Simulation summary

formula, symmetry, case, method, remark, result, lab value
AgAu2InBi2 intermetallic, "P-4m2, tetragonal", -, SCAN, doubtful: it includes the strain energy of another functional's geometry, E_f -0.1 eV/atom, -
ZnMg3Se2S2, "Pm, monoclinic", 2 + 2 superlattice, DFT (PBEsol), -, median energy of optical transitions 6.075 eV, -
BiInMnZr3Hf3, "P-6, hexagonal", 1 + 1 superlattice, r2SCAN meta-GGA, -, density ρ 10.21 g cm⁻³; average nearest-neighbor distance 2.845 angstrom; a-axis lattice constant 8.013 angstrom; unit cell dimension c 3.476 angstrom; mean Zr–neighbor distance (2 nearest neighbors) 2.612 angstrom; mean Hf–neighbor distance (2 nearest neighbors) 3.035 angstrom, -
niobium molybdenum arsenide NbMoAs4, "P2/m, monoclinic", 1 + 1 superlattice, mBEEF, doubtful: it includes the strain energy of another functional's geometry, E_f -0.4 eV/atom, -
LaFeAl3 intermetallic, "Pm-3m, cubic", -, HSE06 hybrid DFT, -, density of states N(E) averaged over approximately EF ± 0.4 eV 0.239 states/eV per atom, -
ordered Al0.5Ga0.5N, "P3m1, trigonal", 3 + 3 superlattice, DFT (PBEsol), -, θD from the mean sound velocity 726.1 K, -
RhPt2AlGa intermetallic, "Cmmm, orthorhombic", 1 + 1 superlattice, revTPSS, "doubtful: the k-mesh, or the interpolation on it, may be too coarse", density of states N(E) averaged over approximately EF ± 0.4 eV 0.285 states/eV per atom, -
Mn2Co2SiGe, P-3m1, 2 + 2 superlattice, DFT-LDA, -, net spin moment 0.8 Bohr magnetons per atom, -
MnSeS, "P3m1, trigonal", 1 + 1 superlattice, r2SCAN meta-GGA, -, density of states N(E) averaged over approximately EF ± 0.4 eV 0.206 states/eV per atom; degree of spin polarisation around EF 74.20 %; largest single-site spin moment (m_max) 3.225 μ_B, -
orthorhombic SnPd, -, -, r2SCAN meta-GGA, -, calculated energy gap 0.0 eV, "band gap = 0 eV (B31, a metal, no gap)"
iron carbide Fe2C, "Pnnm, orthorhombic", -, r2SCAN meta-GGA, doubtful: it includes the strain energy of another functional's geometry, E_f 0.2 eV/atom, Fe2C (phase not stated): formation enthalpy = 20.6 kJ/mol (298 K)
CdTiAl2 intermetallic, "P4/mmm, tetragonal", -, DFT-LDA, -, density of states N(E) averaged over approximately EF ± 0.4 eV 0.398 states/eV per atom, -
ScNiZn intermetallic, "Imma, orthorhombic", -, r2SCAN meta-GGA, -, density ρ 6.274 g cm⁻³; average nearest-neighbor distance 2.626 angstrom; a-axis lattice constant 5.021 angstrom; unit cell dimension b 5.097 angstrom; unit cell dimension c 6.992 angstrom; mean Ni–neighbor distance (12 nearest neighbors) 2.725 angstrom, -
AuAgSr2Ba2O4F2, "C2/m, monoclinic", 4 + 4 superlattice, mBJ, -, harmonic mean of the directional hole effective masses 2.173 mₑ, -
Pd2Pt2NiCu3 intermetallic, "P4/mmm, tetragonal", 2 + 2 superlattice, EAM (force field), -, mean atomic volume 13 Å³ per atom, -
C15 Cr2Hf, -, -, PBEsol+DMFT, -, largest local d moment surviving at long times in the paramagnet 0.172 μ_B; maximum equal-time d-shell moment 2.038 μ_B; quasiparticle mass renormalisation 1.229, -